Simulation summary

TaNbP2 (Imm2), substitutional As on the P site, 25% As by DFT-r2SCAN → density of states within about 0.4 eV of the Fermi level 0.207 states/eV per atom
Cd2ZnS2Se (I-4m2), (100) surface, 8.1 Å film by DFT-PBEsol → theoretical band gap 1.5 eV
NdRh2Si2 (100) surface (I4/mmm), 4.1 Å film by optB88-vdW → work function 4.0 eV
ilmenite CdSnO3 (11-20) surface, 11.0 Å film by DFT-PBE → ionization potential 6.8 eV
MgZnSe2 (P3m1) by DFT-PBE → lattice constant a 4.147 Å, lattice constant c 6.787 Å, density 4.069 g/cm³, mean distance to the nearest neighbour 2.513 Å, mean distance from Mg to its 4 nearest neighbours 2.569 Å
InGaTe2 (R-3m), (11-20) surface, 6.4 Å film by DFT-PBEsol → density of states within about 0.2 eV of the Fermi level 0.313 states/eV per atom
HfSnS2Se2 (Pm) by PBE+D3(BJ) (remark: doubtful) → shear modulus (Hill average) 19.23 GPa, Young's modulus (Hill average) 48.39 GPa, Poisson's ratio (Hill average) 0.258
hexagonal MoP (11-20) surface, 8.0 Å film by optB88-vdW (remark: doubtful: it includes the strain energy of another functional's geometry) → surface energy 2.6 J/m²
TaPtAs2Br2 (Pm) by PBE+D3(BJ) → theoretical band gap 0.0 eV
Co2Pd (I4/mmm), (110) surface, 3.7 Å film by MEAM (force field) → surface energy 2.0 J/m²
CsCl-type BeNi (110) surface, 7.3 Å film by DFT-r2SCAN → density of states within about 0.2 eV of the Fermi level 0.460 states/eV per atom
NbC (F-43m), (110) surface, 5.1 Å film by DFT-r2SCAN (remark: doubtful: it includes the strain energy of another functional's geometry) → surface energy 2.1 J/m² [expt.: NbC (Fm-3m): mean surface energy = 2.35 J/m²]
MgO (I4/mmm), neutral O vacancy, under -1.2% of biaxial strain in the (001) plane, 32-atom cell, Mg-rich by MACE-MPA-0 (machine-learned potential) → formation energy 1.9 eV
Hf2AuCuSi4 (P-4m2), Mn substituting for Cu, 1 in 4 by DFT-PBEsol (remark: doubtful) → substitution energy 0.6 eV
W2SSe3 (P3m1), neutral vacancy on the W sublattice (next to 6 Se), 24-atom cell by optB88-vdW (remark: doubtful: the moment doesn't fit the electron count, so bands are partly filled on this k-mesh) → net spin moment of the cell 0.752 μB, largest spin moment on one atom 0.097 μB
GaAl2PAs2 (11-20) surface (P3m1), 4.0 Å film by DFT-r2SCAN (remark: doubtful: it includes the strain energy of another functional's geometry) → surface energy 0.7 J/m²